First-principles data

| compound | symmetry | theory | result |
|---|---|---|---|
| Cs$_2$BiSb$_2$ | Fmmm | r²SCAN+rVV10 | distance to the next valence band 0.71 eV |
| Ti$_4$C$_3$ | R$\bar{3}$m | r²SCAN | mean Bader basin volume (Ti) 10.5 Å³; mean Bader basin volume (C) 13.0 Å³ |
| RbTlCuCl5 | C2/c | r²SCAN+U+rVV10 | volume 27.8 Å³ per atom |
| Ba$_5$Zr$_2$N$_6$ | C2/c | HSE06 | theoretical least direct gap 2.11 eV; theoretical band gap with spin-orbit coupling 2.10 eV |
| Mg2InSn3 | Cmmm | r²SCAN | density 5.84 g/cm³ |
| MgMnNi₂C | P4/mmm | r²SCAN | width of hyperbolic range 0.00 eV; mean interband ε2 from 800 to 2500 nm 25 |
| Y2Ru5GeSi2 | P4/mbm | r²SCAN | electrons per atom (filled shells, Y 4d) 2.0; band centre from the Fermi level (filled shells, Y 4d) -2.58 eV; electrons per atom (filled shells, Ru 4d) 7.5; band centre from the Fermi level (filled shells, Ru 4d) -2.27 eV; electrons per atom (filled shells, Ge 4s) 1.3; band centre from the Fermi level (filled shells, Ge 4s) -9.22 eV |
| Cs$_3$Pa$_2$UAs$_6$ | C2/m | r²SCAN+rVV10 | mean Bader charge (Cs) 0.73 e; mean Bader charge (Pa) 1.91 e; mean Bader charge (U) 1.75 e; mean Bader charge (As) -1.29 e |
| EuPd$_2$As$_2$ | I4/mmm | r²SCAN | quadrupole coupling size (As) 105 MHz; highest NQR line (As) 52.7 MHz |
| RhPb$_2$ | I4/mcm | r²SCAN | bulk modulus 92 GPa |
| Cs$_2$RbNp$_2$O$_7$ | P$\bar{1}$ | r²SCAN+U | net magnetic moment 0.00 μB per atom |
| Ra$_2$CrTaO$_6$ | Fm$\bar{3}$m | r²SCAN+U | distance to the next valence band of its spin 0.21 eV |